Calculated properties

## Mn3Fe3Co2Pd2 (P4mm)
PBEsol results
net moment: 1.93 μB per atom

## tetragonal Fe$_5$GaCd$_2$ (No. 123)
PBEsol results
net moment: 1.41 μB per atom

## MnFeZrGe2 (I-4m2), +1% biaxial strain in the (110) plane
PBEsol results
net moment: 0.74 μB per atom

## tetragonal RuCo$_4$ (No. 87)
LDA results
net moment: 0.70 μB per atom

## B1 CrC, -3% biaxial strain in the (001) plane
LDA results
net moment: 0.00 μB per atom

## orthorhombic PuIn$_2$ (No. 65), +1.5% biaxial strain in the (100) plane
r2SCAN results
remark: not the ground state; doubtful: it relaxed to a cell whose proportions differ from the given one's by over 8%
net moment: 0.00 μB per atom

## orthorhombic Ni$_4$In (No. 74)
HSE06 results
net moment: 0.51 μB per atom

## hexagonal CeHI$_2$ (No. 194)
r2SCAN-L results
net moment: 0.25 μB per atom